First-principles data

formula; symmetry; case; theory; electron effective mass m* [mₑ]
PtSnS4; P3m1; +1.6% equibiaxial strain in (0001), other strain components zero; WC; 0.54